DFT results

We ran PBEsol on MgZnO2 (P4/mmm) (at 5 GPa) and found that its V/N is 9.3 Å³/atom. We ran LDA on SiAsS (P-1) (+2.4% uniaxial strain along [100]) (remark: doubtful: it relaxed to a cell whose proportions differ from the given one's by over 8%) and found that its V/N is 21.6 Å³/atom. When Cu2Ba4AsP (P2/m) is calculated with PBEsol, the V/N is 35.2 Å³/atom. When Sc3AgAs2Se2 (P-4m2) is calculated with SevenNet-l3i5 (machine-learned potential), the V/N is 28.7 Å³/atom. When H2ScBr5 (P1) is calculated with PET-OMat-S+D3(BJ) (machine-learned potential), the V/N is 25.4 Å³/atom. We ran PBEsol on HfZr2N (Immm) and found that its V/N is 17.6 Å³/atom. When Zn3PbSSe3 (Pmm2) is calculated with OFR2, the V/N is 24.6 Å³/atom. When hafnium disulfide (HfS2) (Pa-3) is calculated with PET-MAD-S 1.6+D3(BJ) (machine-learned potential), the V/N is 20.3 Å³/atom. When CdCu2GeTe2Se2 (C2) is calculated with optPBE-vdW, the V/N is 27.1 Å³/atom. We ran PBEsol on Ti2Ni2InBi (I-42d) and found that its V/N is 17.5 Å³/atom. When Zn4SeSPo2 (I-4) is calculated with PET-MAD-S 1.6+D3(BJ) (machine-learned potential), the V/N is 25.4 Å³/atom. We ran r2SCAN+rVV10 on Ga2Ni2YMg (C2/m) and found that its V/N is 16.4 Å³/atom. When Ba3GeS4O (R3m) is calculated with PBEsol, the V/N is 27.7 Å³/atom. When Cu5Au2Ag (Cmmm) is calculated with HISS, the V/N is 14.1 Å³/atom. We ran MACE-MPA-0 (machine-learned potential) on Al2In3P2As3 (R3m) and found that its V/N is 25.7 Å³/atom. When GaPdMg (I4mm) is calculated with LDA, the V/N is 15.2 Å³/atom.